[r2SCAN with semicore states] a-Ga-Zn-O (cation ratio Ga:Zn = 1:1), O atom (bonded to 1 Ga and 2 Zn at 1.84 to 1.99 Å), defect-free, quenched sample 7 (remark: such values missed their lab check; a learned potential made the glass): C_Q(¹⁷O) = 4.43 MHz
[rev-vdW-DF2 + harmonic transition-state theory] upward diffusion of subsurface boron at the Al/Co-terminated (110) facet of CoAl, 1.5 B atoms/nm², from its most stable site up to 2.15 Å deep to that on the surface (remark: not checked against measurements; run without spin, though it may be magnetic; a host atom moved far off its site): log10 of the rate coefficient in 1/s at 200 °C = 1.4, log10 of the rate coefficient in 1/s at 300 °C = 3.3, log10 of the rate coefficient in 1/s at 400 °C = 4.7
[r²SCAN] amorphous In-Ga oxide (In:Ga = 1:2), In atom (with a share of the trapped electrons; neighbours O at 2.13, 2.15, 2.16 and 2.18 Å; nearest metal Ga at 2.55 Å; 2.09 Å from the defect) at an O vacancy (charge 0; the missing O was bonded to 2 In and 1 Ga; nearest metals Ga at 1.4 Å, In at 2.1 Å, In at 2.5 Å, Ga at 2.9 Å and Ga at 3.3 Å) (remark: not checked against measurements; a learned potential made the glass; with the core hole its sign may differ): initial-state In 1s core-level binding energy shift relative to the In average in the defect-free film = -0.41 eV, initial-state In 1s core-level shift (CLS) from the same atom's binding energy in the pristine structure = 0.04 eV
[rev-vdW-DF2] dissociation of adsorbed CH3I into CH3* and I* on Si-terminated Mo5Si3(110) (remark: this method missed its lab check): reaction barrier measured from the adsorbed reactant = 0.72 eV, saddle-point energy with respect to the gaseous reactant = -0.20 eV
[PBEsol on HSE06 geometries] α-Al2O3 (R-3c, no. 167), mercury-for-aluminum substitution (Hg_Al), charge 0, spin 1/2, about C1 symmetry, nucleus: Hg with 6 O at 2.05 to 2.31 Å, part of the defect, 2.2 Å from the atom with the most spin: Voronoi atomic spin population ρ = 0.227 electrons
[LAK on r2SCAN geometries] C-doped BP (F-43m, 6.25% of B sites substituted, 2.7×10²¹ cm⁻³), periodic array of neutral dopants, at the undoped r2SCAN lattice, no spin-orbit coupling (remark: the same calculation in HSE06 missed its lab check; the Fermi level is uncertain): E_F − E_V = 2.127 eV
[PBEsol on r2SCAN geometries] Ni3Si (Pm-3m), dissolved W, rich limits set by the pure elements or spontaneous vacancies, ignoring other compounds (remark: not checked against measurements): activation energy for interstitial diffusion at equilibrium under Ni-rich conditions, referenced to the most stable site = 7.11 eV, activation energy for interstitial diffusion at equilibrium under Si-rich conditions, referenced to the most stable site = 5.62 eV
[r²SCAN] ZnO (P63mc, no. 186), wurtzite structure, under a constant hydrostatic pressure of 8 GPa, in tension along [0001], other stresses relaxed, stress and strain counted from the hydrostatic state: lateral strain in the [2-1-10] direction at 15% elongation = -4.9 %, lateral strain in the [2-1-10] direction at 17.5% elongation = -5.5 %, lateral strain in the [2-1-10] direction at 20% elongation = -5.8 %, lateral strain in the [2-1-10] direction at 22.5% elongation = -5.7 %, lateral strain in the [2-1-10] direction at 23.8% elongation = -5.4 %, lateral strain in the [2-1-10] direction at 25% elongation = -3.8 %